Computed values

Crystal, System, Method, Remark, Shortest Nb-O distance (Nb with 6 neighbors) [Å], Longest Nb-O distance (Nb with 6 neighbors) [Å], Shortest Nb-I distance (Nb with 6 neighbors) [Å], Longest Nb-I distance (Nb with 6 neighbors) [Å]
"2D NbOI₂ (monolayer, NbOI₂ prototype)", "strain of +4% along the metal-oxygen chains, halogen-bridged lattice constant held, relaxed from polar initial positions", r2SCAN+rVV10, not checked against measurements, 1.78, 2.27, 2.78, 2.89